Simulation summary

Formula & Space group & System & Method & Remark & Result \\
\hline
BaLa$_{3}$(10$\bar{1}$0) surface & #166 & 10.8 Å thick & HSE06 & - & DOS within ~0.2 eV of E$_{F}$ 1.398 states/eV per atom \\
VAl$_{4}$O$_{7}$ & #63 & neutral vanadium vacancy (Vac$_\text{V}$), pure-element reservoirs, 48-atom supercell & r2SCAN & - & defect formation enthalpy ΔH$_{f}$ 3.18 eV \\
MnCuGa & P-62m & - & vdW-DF-cx & doubtful: it includes the strain energy of another functional's geometry & E$_{form}$ 0.01 eV atom⁻¹ \\
Ag$_{4}$ZnCdSi$_{2}$S$_{4}$Se$_{4}$ & #1 & - & HSE06 & - & hole effective mass m$_{h}$* harmonically averaged over directions 0.969 m0; energy relative to the composition-weighted average of Ag$_{2}$ZnSiS$_{2}$Se$_{2}$ and Ag$_{2}$CdSiS$_{2}$Se$_{2}$ in their C2 forms 4.371 meV/atom \\
Sc3MnS6 & R3 & Y substituting for Sc (site 1 of 3), 1 in 9 & PBEsol+DMFT & - & largest lasting magnetic moment of any d shell in the paramagnetic regime 4.244 Bohr magnetons; maximum short-time (τ = 0) d-shell moment 4.323 Bohr magnetons \\
L12 TiPd$_{3}$ & - & substitutional Pt on the Pd site (PtPd), Pt doping level: 8.33% & LDA & - & DOS within ~0.4 eV of E$_{F}$ 0.817 states/eV per atom \\
Cr$_{2}$Pd$_{9}$Sb & #123 & - & optB86b-vdW & - & DOS within ~0.4 eV of E$_{F}$ 1.006 states/eV per atom; DOS spin polarization near E$_{F}$ 47.01 %; highest spin magnetic moment among all atomic sites 3.057 Bohr magnetons \\
Ti2RuPtBi2 & I-42d & - & r2SCAN & - & volume per atom 20.7 Å³/atom \\
CdInSbSe & #160 & - & PBEsol & - & E$_{form}$ -0.29 eV atom⁻¹ \\
InSn5 & Cmmm & - & r2SCAN & - & E$_{form}$ 0.19 eV atom⁻¹ \\
AuCuSeS$_{3}$ & #11 & - & PBEsol & - & frequency of the lowest Γ-point optical mode (negative values denote imaginary frequencies) 70.57 cm^-1 \\
TlInF$_{3}$(100) surface & #139 & 8.6 Å thick & HISS & - & calculated smallest direct gap 4.259 eV \\